* elemental silicon, B–vacancy pair (BSi–VSi), most stable geometry for each charge state: hybrid DFT (HSE06) relaxation volume in charge state 0 -22.7 Å^3, biaxial strain coefficient of the defect formation energy ((001) plane, tensile positive), lowest value over all orientations, charge state 0 128 meV/%, upper bound over defect orientations of the formation energy change per unit tensile biaxial strain in the (001) plane, defect charge 0 266 meV/%, lowest slope of formation energy vs. tensile strain among defect orientations, uniaxial stress along [110], charge 0 21 meV/%, rate of change of the formation energy with uniaxial-stress tensile strain along [110], q = 0, highest value over orientations 229 meV/%
* AlF₃/α-AlF₃(011̄2) with one AlF₃ unit added, reaction Al* + 3 F* + 3 SiBr4(g) → AlBr3(g) + 3 SiFBr3(g) at the added Al atom (originally bonded to 5 F), cell area 1.92 nm²: r²SCAN+rVV10 (remark: this method missed its lab check on which materials etch) energy change of the overall reaction per etched atom 2.53 eV
* SiCl₄ on amorphous InGaZnO₄ with 6.9 OH/nm², coverage 0.86 per nm², reacted: split into SiCl3 (on O) and Cl (on Ga), 1 Si-Cl bond opened: RPBE-D3//r²SCAN+rVV10 (remark: not checked against measurements; one small patch, and a learned potential made the glass; the surface is metastable, as it has a lower form; other products may be lower) ΔE_ads, reactive, from the gas phase (exothermic < 0) -1.85 eV
* initially bare AlN(10-10), after adsorbing 3.2 HBr per nm², 0.93 nm² cell: r²SCAN+rVV10 q_H from Bader charge analysis, averaged over added H with 1 N in the first coordination shell 0.39 e, d_H-N (avg.), added H bound to 1 N 1.024 Å
* gallium(III) nitride, Hᵢ diffusion, path: the lowest for long-range travel within one plane, charge +1: hybrid DFT (HSE06) (remark: not checked against measurements) diffusion barrier 1.06 eV
* rutile stannic oxide, Ga substitutional on Sn (GaSn): hybrid DFT (HSE06) (remark: the carriers may be the host's own; a charge may not be stable; not checked against measurements) highest stable charge state 1 e
* free-standing (01-11) film of 6 cation layers cut from hexagonal (P-3m1) La2O3, Miller indices referred to a 3.9 × 3.9 × 6.1 Å cell, 2×1 surface cell, 5 H₂O adsorbed per 55 Å² cell on each surface: PBEsol on r²SCAN+rVV10 geometries (remark: the same calculation in r2SCAN+rVV10 missed its lab check) E_surf (mean of both faces, relative to the crystal and free H2O at 0 K) -0.81 J/m², [E(slab + n H₂O) − E(bare slab) − n E(H₂O)]/n -1.045 eV
* solid Sc(C7H9O2)3 (C7H9O2 has SMILES CC(=O)C1=C([O-])CCC1), molecular crystal, space group P21/c, 4 formula units per primitive cell, hypothetical packing copied from the Al analogue: rev-vdW-DF2 mass per unit volume 1.414 g/cm³, unique-axis cell parameter 15.624 Å
* monoclinic hafnium dioxide (P2₁/c), N–H complex (N_O–Hᵢ), charge -1, spin 1/2, on the O site with 3 Hf at a mean 2.08 Å, about C1 symmetry, nucleus: O with 4 Hf at 2.11 to 2.26 Å, 2.2 Å from the atom with the most spin: r²SCAN on HSE06 geometries (remark: this charge is never the stable one; in a test radical the isotropic part was over 25% off the all-electron value) isotropic hyperfine interaction with the oxygen-17 nucleus -5.59 MHz, b(¹⁷O) in A∥ = a + 2b -5.49 MHz
* loss of one F atom from adsorbed BHF₂ to the W(110) surface, leaving BHF* and F*: harmonic transition-state theory on optB88-vdW//rev-vdW-DF2 (remark: the same calculation in rev-vdW-DF2 missed its lab check on barriers) log10 of the forward rate constant in s⁻¹ at 200 °C 10.3, log10 of the forward rate constant in s⁻¹ at 300 °C 10.8, log10 of the forward rate constant in s⁻¹ at 400 °C 11.2, log10(k_rev/s⁻¹) at 300 °C, per site at unit coverages 7.3, log10 of the reaction probability per incident gas molecule at 300 °C 0.0
* a-SiO₂ with a surface OH coverage of 4.1 per nm², reaction [C2H3O2]* + Hf(MeCp)2Me(OMe) → Me* + [C2H3O2]Hf(MeCp)2(OMe) (Hf(MeCp)2Me(OMe) = methoxo(methyl)bis(methylcyclopentadienyl)hafnium) at a full inhibitor layer of acetic acid (bound by AcOH + OH* → C2H3O2* + H2O; 3.4 per nm²), 1.45 nm² supercell, gas pressure 10 Pa: transition-state theory on HSE06-D3(BJ)//r²SCAN+rVV10 (remark: not checked against measurements; an unconfirmed saddle; one patch of a glass that a learned potential made; the slab has a lower form; with estimated vibrations) log10 of the forward rate constant from the adsorbed state (s⁻¹) at 250 °C -7.7
* baddeleyite (zirconium oxide), Zr vacancy (VZr), q = -4: DFT (r2SCAN) (remark: such values missed their lab check, which had only other elements) Zr 3d binding energy shift relative to defect-free bulk in the initial-state approximation (single atom 3.2 Å from the defect centre) -1.02 eV, initial-state Zr 3d core-level binding-energy shift relative to the perfect crystal (single atom 3.3 Å from the defect center, lower value of the 2 inequivalent sites at that distance) -0.89 eV, initial-state Zr 3d core-level binding energy shift relative to the pristine crystal for an atom 3.3 Å from the defect center (higher value of 2 inequivalent site types at that distance) -0.77 eV, initial-state Zr 3d core-level binding-energy shift relative to the perfect crystal (single atom 3.4 Å from the defect center, lower value of the 2 inequivalent sites at that distance) -0.95 eV, zirconium 3d initial-state chemical shift in binding energy, referenced to the perfect lattice and averaged over the 2 atoms in the higher-valued of 2 distinct sets lying 3.4 Å from the centre of the defect -0.76 eV, Zr 3d binding energy shift relative to defect-free bulk in the initial-state approximation (single atom 3.5 Å from the defect centre) -0.77 eV
* β-Si3N4(0001) with 6.0 NH2 and 6.0 NH per nm², surface N atom (bonded to H and Si, and to Si of the adsorbate; donating an H bond to N; level with the adsorbate-free surface's top heavy atom) beside the adsorbed product of the step N-H* + Si2Cl6 → N-Si(SiCl3)Cl2* + HCl (SiCl3 = trichlorosilyl), coverage 0.67 per nm²: r²SCAN ΔSCF on r²SCAN+rVV10 geometries (remark: its lab check passed, but had no case like this; the product may have lower forms) nitrogen 1s ionisation energy referred to the adsorbate-free surface's vacuum level after calibration against a single measured line 401.74 eV, N 1s chemical shift referenced to the substrate's own N 1s line 1.32 eV, N 1s initial-state shift vs. the substrate line 1.08 eV, screening component of the substrate-referenced nitrogen 1s binding-energy shift 0.24 eV
* S substituting for Mo at the tetragonal MoSi₂(110)/Ti-terminated TiN(111) coincidence interface, one solute atom per 0.71 nm², with TiN strained 0.9% and 0.6% to fit a 4:9 surface-cell match at 0.1° rotation: DFT-PBEsol (remark: not checked against measurements; an idealized interface, with no sites tried inside the TiN) min E_seg vs. substitutional solute in bulk MoSi₂ (E_seg < 0: segregation favored) -3.22 eV
* a-Al₂O₃ with a surface OH coverage of 7.2 per nm², reaction [C8H17S]* + MoO2Cl2 → Cl* + [C8H17S]MoO2Cl at a full inhibitor layer of 1-octanethiol (bound by OctSH + OH* → C8H17S* + H2O; 4.5 per nm²), supercell area of 1.11 nm²: r²SCAN+rVV10 (remark: one patch of a glass that a learned potential made; the slab has a lower form) Bader charge on the reacting Al atom in the transition state 2.55 e, Bader charge on the reacting S atom in the transition state -0.61 e, Bader charge on the reacting Mo atom in the transition state 2.40 e, Bader charge on the reacting Cl atom in the transition state -0.66 e
* germanium dangling bond with two Ge neighbors and one O neighbor, near the interface between Ge(001) and GeO₂, 0.9 Å into the Ge from interface 1, total charge 0, reaction: Ge• + H2 → Ge-H + H: DFT (r2SCAN) (remark: one path at one site in one model; the released atom ends up bonded, not free; only H's modes are counted; not checked against measurements) zero-point vibrational energy (ZPVE) correction to the forward barrier height, with H -0.158 eV, ΔE_ZPE‡ (forward, D) -0.112 eV, zero-point energy correction to the reverse barrier for hydrogen -0.160 eV, ΔZPE of the reverse barrier with deuterium -0.113 eV, zero-point energy contribution to ΔE of reaction, with hydrogen 0.002 eV, zero-point energy contribution to ΔE of reaction, with deuterium 0.001 eV
* the reaction CH3CHO* → CH3CO* + H* on Co/Si-terminated CoSi2(110): harmonic transition-state theory on r²SCAN+rVV10//rev-vdW-DF2 (remark: the same calculation in rev-vdW-DF2 missed its lab check on barriers) log10 of the forward rate constant in s⁻¹ at 200 °C 6.9, log10 of the forward rate constant in s⁻¹ at 300 °C 8.0, log10 of the forward rate constant in s⁻¹ at 400 °C 8.8, log10(k_rev/s⁻¹) at 300 °C, per site at unit coverages 9.0, log10 of the reaction probability per incident gas molecule at 300 °C 0.0
* polar Pca2₁ phase of Hf₀.₅Zr₀.₅O₂ with 6.25 cat.% Si, film constrained in plane to the (001) net of the polar phase, biaxially strained by -1%, own lowest-energy orientation, alloy modeled by one Hf₁₅Zr₁₅Si₂O₆₄ SQS: r²SCAN+rVV10 (remark: not checked against measurements) calculated electronic band gap (counting any defect levels) 4.58 eV
* a random zinc-blende Al0.25In0.75As alloy: DFT (r2SCAN) unit-cell edge length a 5.996 Å, average Al-As bond length, d_avg 2.483 Å, average As-In bond length, d_avg 2.637 Å
* adsorbate-free Cu(111), surface Cu atom (bonded to 9 Cu, and to Cl of the adsorbate; level with the adsorbate-free surface's top heavy atom; one of 10 alike) beside reacted SnCl4 (split into Cl2Sn (on Cu) and 2 × Cl (on Cu)), coverage 1.14 × 10¹⁴ cm⁻²: r²SCAN ΔSCF on r²SCAN+rVV10 geometries (remark: its lab check passed, but had no case like this; other products may be lower) binding energy of the Cu 2p3/2 photoemission line (zero at the Fermi level, calibrated using one measured line) 932.62 eV, Cu 2p3/2 chemical shift referenced to the substrate's own Cu 2p3/2 line -0.19 eV, Cu 2p3/2 initial-state shift vs. the substrate line -0.37 eV, screening component of the substrate-referenced copper 2p3/2 binding-energy shift 0.18 eV
* EtOH adsorbed on Si0.5Ge0.5(100)-(2×1), with one H on each dimer atom, coverage 0.82 per nm², intact: RPBE-D3//r²SCAN+rVV10 (remark: not checked against measurements; one random arrangement of the alloy) adsorption energy, defined as E(adsorbate/surface) − E(surface) − E(free adsorbate) -0.29 eV
* boron-doped wurtzite AlN, 8.33% of cation sites, column-ordered along the c direction, Al₄₄B₄N₄₈ cell at its equilibrium lattice parameters: r²SCAN+rVV10 low-frequency dielectric constant for E ⊥ c, clamped cell 8.12, static dielectric tensor component ε_33 at fixed strain 9.43
* wurtzite cadmium(II) selenide, Cl interstitial (Clᵢ): r²SCAN+rVV10 (remark: the guest may have taken a host atom's site) chlorine Bader net charge at a total defect charge of +1 -0.64 e
* a-Ga-Zn-O (cation ratio Ga:Zn = 1:5), O atom (bonded to 1 Ga and 3 Zn; 3.60 Å from the defect) at interstitial H (charge -1; as a hydroxyl; nearest metals Zn at 2.5 Å, Zn at 2.5 Å, Zn at 2.6 Å, Zn at 2.6 Å and Zn at 3.1 Å): DFT (r2SCAN) (remark: not checked against measurements; a learned potential made the glass; metals trap two of the electrons, and in HSE06 such forms are almost never as stable as charge +1; includes a lasting rearrangement of the glass; without the cell's charged background, about 0.2 eV higher per unit of positive charge; with the core hole its sign may differ) initial-state contribution to the O 1s binding energy shift from the average over O atoms in the defect-free film 0.66 eV, initial-state oxygen 1s core-electron binding energy minus that of the same atom without the defect 0.26 eV